DFT results

When gaseous Hf(OMe)4(OH2)⁺ (doublet, cation of: aquatetramethoxohafnium) is calculated with ωB97X-D3(BJ), the highest Hirshfeld spin population on one methoxo ligand is 0.94 and the Hirshfeld spin population on the aqua ligand is 0.0.